| Compound | Space group | Functional | Remark | Result |
|---|---|---|---|---|
| In2B2P3As | P-4m2, tetragonal | HSE12s | without LO-TO splitting | top zone-centre optical mode 686 cm⁻¹ |
| AgCu2GaO4 | I-42m, tetragonal | r²SCAN | - | V/N 11.6 Å3/atom |